{"compound": "β-LiAl", "space_group": "Fd3̄m, no. 227", "method": "LAK", "remark": "not checked against measurements", "Sharvin conductance per unit area through the (001) plane [×10¹⁵ S/m²]": 0.139, "Sharvin conductance per unit area through the (110) plane [×10¹⁵ S/m²]": 0.140, "Sharvin conductance per unit area through the (111) plane [×10¹⁵ S/m²]": 0.138, "ballistic conductance per area, mean over all planes [×10¹⁵ S/m²]": 0.140}
{"compound": "amorphous InGaZnO4", "system": "O atom (bonded to 1 In, 1 Ga and 1 Zn; 2.62 Å from the defect) at interstitial H (charge +1; as a hydroxyl; nearest metals In at 2.6 Å, In at 2.7 Å, Ga at 3.0 Å, Ga at 3.0 Å and Zn at 3.4 Å)", "method": "HSE06 on r²SCAN geometries", "remark": "such values missed their lab check; a learned potential made the glass", "C_Q(¹⁷O) [MHz]": 5.39}
{"compound": "isolated HfO₂(110) slab of 5 cation layers cleaved from the bulk polar orthorhombic Pmn21 phase", "system": "indexed with a = 3.4 Å, b = 5.1 Å, c = 3.8 Å, clean slab biaxially strained by +3%", "method": "one-shot HSE06 on r²SCAN+rVV10 orbitals and geometries", "remark": "not checked against measurements; the k-mesh can miss a band edge", "ionization energy averaged over both surfaces [eV]": 7.72, "χ (mean of both faces) [eV]": 2.58, "calculated E_gap (counting any surface states) [eV]": 5.15}
{"compound": "fcc Cu", "system": "substitutional hafnium atom", "method": "DFT (PBEsol)", "remark": "this method missed its lab check", "formation energy relative to the unstrained crystal at -1.5% hydrostatic volume strain [meV]": 167, "formation energy relative to the unstrained crystal at +1.5% hydrostatic volume strain [meV]": -159, "ΔE_f at -2% biaxial strain in the (111) plane [meV]": 280, "ΔE_f at +2% biaxial strain in the (111) plane [meV]": -274, "ΔE_f at -1% strain under uniaxial stress along [100] [meV]": 16, "ΔE_f at +1% strain under uniaxial stress along [100] [meV]": -22}
{"compound": "Rh(cyclo[C(CHCH₃)CHCHCHCH]) on the Rh(111) surface", "method": "rev-vdW-DF2", "adsorbate net charge from Bader charge analysis [e]": -0.10, "Δφ on adsorption at 1.01 nm² per adsorbate [eV]": -1.45, "wavenumber of the stiffest harmonic adsorbate mode [cm⁻¹]": 3084}
{"compound": "gas-phase reaction AsH2(NEt2) → AsH2 + NEt2", "method": "r²SCAN-D4//PBE0-D3(BJ)", "remark": "not checked against measurements", "bond dissociation enthalpy (BDE) at 298 K [kJ/mol]": 192.6}
{"compound": "Au adatom on Al/Au-terminated fluorite AuAl2(110)", "system": "unreconstructed surface", "method": "RPBE", "remark": "the same calculation in r2SCAN missed its lab check on pure metals' adatoms; may depend on the cell's size; this ideal face wouldn't be stable in equilibrium", "E_m∥, migration barrier in the [1̄10] direction [eV]": 0.37, "E_m (⊥ [1̄10]) [eV]": 0.95}
{"compound": "unmodified ZrO₂(1̄11) in the monoclinic phase", "system": "ordered monolayer of the thiol C18H38S (R-SH → RS* + H*, R = octadecyl, H* on a surface anion), coverage 4.51 molecules nm⁻², 2 per surface cell", "method": "rev-vdW-DF2", "remark": "this kind of calculation missed its lab check; such tilts were far too large; protons moved, so the layer isn't quite the equation's product", "mean θ_tilt (tail axis to surface normal) [degrees]": 41.5}
{"compound": "amorphous Ga-Zn oxide (Ga:Zn = 1:2)", "system": "Ga atom (with a share of the trapped electrons; neighbours O at 1.89, 1.89 and 1.98 Å; nearest metal Zn at 2.38 Å; 2.68 Å from the defect) at interstitial H (charge -1; as a hydroxyl; nearest metals Ga at 2.3 Å, Zn at 2.4 Å, Ga at 2.7 Å, Ga at 2.8 Å and Zn at 2.9 Å)", "method": "r²SCAN ΔSCF", "remark": "not checked against measurements; a learned potential made the glass; metals trap two of the electrons, and in HSE06 such forms are almost never as stable as charge +1; without the cell's charged background, about 0.2 eV higher per unit of positive charge", "Ga 2p XPS binding energy shift vs. the mean over Ga atoms in the defect-free film [eV]": -0.89}
{"compound": "an isolated pair of neutral Ru and Rh atoms", "system": "lowest electronic state found, relative to the separate atoms", "method": "scalar-relativistic LDA", "remark": "not checked against measurements", "interaction potential at an internuclear distance of 1.3 Å [eV]": 35.38, "interaction potential at an internuclear distance of 1.4 Å [eV]": 18.53, "interaction potential at an internuclear distance of 1.5 Å [eV]": 8.471, "interaction potential at an internuclear distance of 1.6 Å [eV]": 2.448, "interaction potential at an internuclear distance of 1.8 Å [eV]": -3.227, "interaction potential at an internuclear distance of 2 Å [eV]": -4.833}
{"compound": "wurtzite-structure AlN with 33.3% of its cation sites occupied by Lu", "system": "(0001) film, 0% biaxial strain, one Al₃₂Lu₁₆N₄₈ SQS, single-domain", "method": "DFT (r2SCAN)", "remark": "not checked against measurements", "elastic constant C11 [GPa]": 283, "elastic constant C12 [GPa]": 136, "elastic constant C13 [GPa]": 125, "elastic constant C33 [GPa]": 229, "elastic constant C44 [GPa]": 89}
{"compound": "a Si dangling bond (backed by two Si and one Ge) near the interface of HfO2/SiO2 on Si0.5Ge0.5(001) strained to Si", "system": "0.6 Å into the Si0.5Ge0.5 from interface 4, the lower (001) face of Si0.5Ge0.5 against SiO2", "method": "hybrid DFT (HSE06)", "remark": "one site in one model", "net spin moment, q = +1 [Bohr magnetons]": 0.00, "minimum bond length at the Si atom (Si–Si bond), charge state +1 [Å]": 2.275, "intrinsic atomic orbital (IAO) partial charge of Si in charge state +1 [e]": 0.15}
{"compound": "rs-Al₀.₇₅Sc₀.₂₅N with 2.08 cation% Lu", "system": "fully relaxed Al₃₅Sc₁₂LuN₄₈ supercell, one special quasi-random structure", "method": "DFT (PBEsol)", "remark": "not checked against measurements", "cell length a [Å]": 4.189}
{"compound": "amorphous InGaO_x (In/Ga = 3/1)", "system": "O atom (bonded to 3 In and 1 Ga; 2.74 Å from the defect) at an O vacancy holding one H (charge -1; as H on metal; the missing O was bonded to 3 In and 1 Ga; nearest metals In at 2.0 Å, Ga at 2.1 Å, In at 2.5 Å, In at 3.3 Å and In at 3.6 Å)", "method": "DFT (r2SCAN)", "remark": "not checked against measurements; a learned potential made the glass; it may ionize in a larger cell; metals trap two of the electrons, and in HSE06 such forms are almost never as stable as charge +1; includes a lasting rearrangement of the glass; without the cell's charged background, about 0.2 eV higher per unit of positive charge; with the core hole its sign may differ", "initial-state contribution to the O 1s binding energy shift from the average over O atoms in the defect-free film [eV]": 0.34, "initial-state ΔBE(O 1s) vs. the same atom without the defect [eV]": -0.49}
{"compound": "tricarbonyl(2,3-dimethylbutadiene)ruthenium adsorbed on bare Ru(0001)", "system": "coverage 0.99 per nm², reacted: split into RuC8H10O2 (on Ru) and CO (on Ru), 3 Ru-C bonds opened and 1 Ru-O bond formed", "method": "r²SCAN+rVV10", "remark": "this method missed its lab check; other products may be lower", "ΔE_ads, reactive, from the gas phase (exothermic < 0) [eV]": -4.39}
{"compound": "Si₃N₄(0001) (β phase, NH₂: 6.0 nm⁻², NH: 6.0 nm⁻²)", "system": "C atom (in C10H24MoN3; bonded to 3 H and C; one of 6 alike) of the adsorbed product of the step N-H* + Mo(NtBu)2(NMe2)2 → N-Mo(NtBu)2(NMe2)* + HNMe2, adsorption density 0.67 nm⁻²", "method": "r²SCAN on r²SCAN+rVV10 geometries", "remark": "the product may have lower forms", "Bader charge on C in the ground state [e]": 0.01, "atoms-in-molecules (AIM) charge on C with the core vacancy present and its charge counted [e]": -1.09, "number of electrons gained by the adsorbate on core-hole formation from Bader analysis, which overestimates the charge transfer": 0.14, "initial-state C 1s CLS range over like atoms (max − min) [eV]": 0.22}
{"compound": "gas-phase reaction SiMeF3 → SiMeF2 + F", "method": "PBE0-D3(BJ)", "d(Si-F) to the leaving ligand in the reactant [Å]": 1.579, "total Wiberg-Mayer bond index to the leaving ligand": 0.68, "relaxed force constant of the dissociating bond [N/m]": 570, "QTAIM charge of the leaving ligand in the reactant [e]": -0.85, "ΔE_elec for dissociation into unrelaxed fragments [kJ/mol]": 670}
{"compound": "the gas-phase dissociative electron attachment e⁻ + MgFCl → MgCl + F⁻", "method": "PBE0-D3(BJ)//ωB97X-D3(BJ)", "remark": "not checked against measurements", "E_th (thermochemical, 0 K) [eV]": 2.50}
{"compound": "HfZrO₄", "space_group": "Pc, no. 7", "system": "missing oxygen atom, +2 charge state, polar o-phase, Hf and Zr ordered on alternate (001) planes, O site with O–Hf = 2.04–2.14 Å (×2) and O–Zr = 2.17 Å (×1)", "method": "DFT (r2SCAN)", "Bader charge of one O atom 2.2 Å from the defect center [e]": -1.36, "Bader charge of one Hf atom 2.3 Å from the defect center [e]": 2.60, "Bader charge of one Hf atom 2.4 Å from the defect center [e]": 2.61, "Bader charge of one Zr atom 2.4 Å from the defect center [e]": 2.63, "Bader charge of one O atom 2.4 Å from the defect center [e]": -1.35, "Bader charge of one O atom 2.5 Å from the defect center [e]": -1.34}
{"compound": "bare CoSi2(111), ending in a Si-Co-Si trilayer", "system": "N atom (bonded to 2 C and Hf, and to Si of the surface; one of 3 alike) of intact adsorbed HfCp(NMe2)3, coverage 0.91 per nm²", "method": "r²SCAN ΔSCF on r²SCAN+rVV10 geometries", "remark": "not checked against measurements", "ΔBE(N 1s) vs. N bonded to 2 C and Hf in HfCp(NMe2)3(g) (adsorbate-free surface work function added) [eV]": 1.68, "initial-state part of the N 1s shift (relative to N bonded to 2 C and Hf in gaseous HfCp(NMe2)3, after adding the adsorbate-free surface's work function) [eV]": 3.83, "final-state (screening) part of the N 1s shift (relative to N bonded to 2 C and Hf in gaseous HfCp(NMe2)3, after adding the adsorbate-free surface's work function) [eV]": -2.15}
{"compound": "Co replacing Sc at the Σ3 (112) symmetric tilt boundary about [11̄0] in Cu3Au-type Al₃Sc", "system": "areal solute density 1/1.64 nm⁻²", "method": "RPBE", "remark": "not checked against measurements", "lowest segregation energy, referenced to a substitutional site in bulk Al₃Sc (negative values favour segregation) [eV]": -1.05}
{"compound": "gas-phase reaction TiMe → Ti + Me", "method": "a collision-limit estimate on PBE0-D3(BJ)", "remark": "not checked against measurements; a ground state's spin is unsure", "log10 of the upper-bound first-order rate constant (s⁻¹) in the high-pressure limit at 200 °C": -11.2, "log10 of the upper-bound first-order rate constant (s⁻¹) in the high-pressure limit at 300 °C": -6.5, "log10 of the upper-bound first-order rate constant (s⁻¹) in the high-pressure limit at 400 °C": -3.1}
{"compound": "a-InGaZnO (In:Ga:Zn = 1:1:2)", "system": "H atom (of a hydroxyl; nearest O at 0.988 and 1.74 Å; its O has Zn at 1.92 Å (which has 4 O), Zn at 2.01 Å (4 O), In at 2.45 Å (6 O)) at interstitial H (charge +1; as a hydroxyl; nearest metals Zn at 2.3 Å, Zn at 2.5 Å, Ga at 2.5 Å, In at 2.9 Å and Ga at 3.0 Å)", "method": "HSE06 on r²SCAN geometries", "remark": "such values missed their lab check, which had only other elements; a learned potential made the glass", "quadrupolar coupling C_Q(²H) [MHz]": 0.225, "quadrupolar asymmetry": 0.03}
{"compound": "P4mm BaTiO₃(001) slab between two RuO₂-terminated SrRuO₃(001) electrodes held at the same potential", "system": "17 cation planes thick, ending in BaO, cubic perovskite SrRuO3 strained to fit the film, abrupt single-domain model, with Sr in place of all the outermost cations at its top interface, polarized away from the top interface, planes counted from the interface that the polarization points away from", "method": "r²SCAN+rVV10", "remark": "not checked against measurements", "out-of-plane polar off-centering of cations relative to anions in cation plane 7 [Å]": 0.06, "out-of-plane polar off-centering of cations relative to anions in cation plane 8 [Å]": 0.08, "out-of-plane polar off-centering of cations relative to anions in cation plane 9 [Å]": 0.06, "out-of-plane polar off-centering of cations relative to anions in cation plane 10 [Å]": 0.08, "out-of-plane polar off-centering of cations relative to anions in cation plane 11 [Å]": 0.06, "out-of-plane polar off-centering of cations relative to anions in cation plane 12 [Å]": 0.08}
{"compound": "Au", "space_group": "Fm3̄m, no. 225", "system": "freestanding 1.75-nm-thick (110)-oriented thin film, 12 monolayers, 300 K, transport along [001]", "method": "PBEsol on rescaled r²SCAN geometries", "remark": "not checked against measurements", "width-normalized ballistic conductance at ΔE_F = -0.2 eV [G₀/nm]": 16.3, "width-normalized ballistic conductance at ΔE_F = -0.1 eV [G₀/nm]": 16.4, "width-normalized ballistic conductance at ΔE_F = +0.1 eV [G₀/nm]": 16.8, "width-normalized ballistic conductance at ΔE_F = +0.2 eV [G₀/nm]": 16.7}
{"compound": "dissociation of adsorbed CH₂CCHC(CH₂)O into adsorbed CH₂CCHCCH₂ and O on Mo(111)", "method": "RPBE//rev-vdW-DF2", "forward activation barrier from the adsorbed reactant [eV]": 0.77}
{"compound": "CHF₃ adsorption on NH₂- and H-covered Si(100)-2×1, one NH₂ and one H per dimer, all NH₂ on the same side of the row", "system": "intact molecule, surface coverage 0.85 nm^-2", "method": "r²SCAN+rVV10", "E_def(surface) [eV]": 0.05, "ΔE_def of the adsorbate [eV]": 0.01, "interaction energy of the deformed adsorbate and surface [eV]": -0.34, "adsorption energy contribution from nonlocal vdW correlation [eV]": -0.13, "ΔZPVE upon adsorption [eV]": 0.01, "maximum adsorbate vibrational wavenumber (harmonic approximation) [cm⁻¹]": 3113}
{"compound": "clean Si(001)-2×1, strained by +1.5% in its plane", "system": "reaction Ge (adatom) + Si (top layer) → Ge (top layer) + Si (adatom) (an adatom's exchange into the top layer), 2.44 nm² cell", "method": "transition-state theory on HSE06-D3(BJ)//r²SCAN+rVV10", "remark": "not checked against measurements; a bare dimer is flat rather than buckled in some state; a spin crossing wasn't calculated; its electronic state is in doubt; on this stretched face a flat dimer may be lower", "log10 k (s⁻¹) for barrier crossing starting from an intermediate, 400 °C": 2.5, "log10 k (s⁻¹) for barrier crossing starting from an intermediate, 600 °C": 4.9, "log10 k (s⁻¹) for barrier crossing starting from an intermediate, 800 °C": 6.4, "log10 k (s⁻¹) for barrier crossing starting from an intermediate, 1000 °C": 7.5}
{"compound": "4H-SiC", "system": "gold atom occupying a carbon lattice site, 4H structure, h site of the C sublattice, defect charge +3, scattering by free carriers omitted, mean over directions", "method": "r²SCAN + T-matrix and Boltzmann transport", "remark": "this method missed its lab check on dopants that give free carriers; the defect's scattering is probably a little low", "lattice thermal conductivity at 300 K for a defect concentration of 1 × 10¹⁷ cm⁻³ [W/m-K]": 422, "300 K lattice thermal conductivity at a defect density of 1E18 cm-3 [W/m-K]": 396, "phonon contribution to the thermal conductivity at 300 K with 1 × 10¹⁹ defects per cm³ [W/m-K]": 309, "lattice thermal conductivity (LTC) with 1 × 10^20 defects/cm^3 at T = 300 K [W/m-K]": 129}
{"compound": "adsorbate-free Pt (111) facet", "system": "C atom (in C8H10O2Ru; bonded to 3 H and C; one of 2 alike) of the adsorbed product of the step Ru(dmbd)(CO)3 → Ru(dmbd)(CO)2* + CO* (dmbd = 2,3-dimethylbutadiene), adsorption density 0.94 nm⁻²", "method": "r²SCAN+rVV10", "remark": "the program warned about the relaxation's electronic state; the product may have lower forms", "distance from C to its nearest bonded H neighbour [Å]": 1.09, "longest C-H bond distance [Å]": 1.10, "C–C bond length [Å]": 1.49, "vertical offset Δz from the highest non-H atom of the pre-adsorption surface [Å]": 3.3}
{"compound": "Al(110) slab, initially bare, with O surface coverage of 26.7 atoms per square nanometre", "system": "0.90 nm² supercell", "method": "r²SCAN+rVV10", "remark": "a rebuilt layer, which a real surface needn't reach; from a provisional projection", "mean ICOHP per O–Al bond for added O coordinated to 3 Al and lying more than 0.6 Å below at least one of them [eV]": -5.54, "mean ICOBI bond order of O–Al bonds for an added O atom bound to 3 Al with at least one of them over 0.6 Å higher than itself": 0.51}
{"compound": "pair of neutral O and Rh atoms in vacuum", "system": "pair energy minus the sum of the isolated-atom energies, lowest state found", "method": "scalar-relativistic MP2", "remark": "not checked against measurements", "interaction potential at an internuclear distance of 0.3 Å [eV]": 2784.1, "interaction potential at an internuclear distance of 0.35 Å [eV]": 1892.9, "interaction potential at an internuclear distance of 0.4 Å [eV]": 1339.8, "interaction potential at an internuclear distance of 0.45 Å [eV]": 977.6, "interaction potential at an internuclear distance of 0.5 Å [eV]": 722.7, "interaction potential at an internuclear distance of 0.6 Å [eV]": 389.7}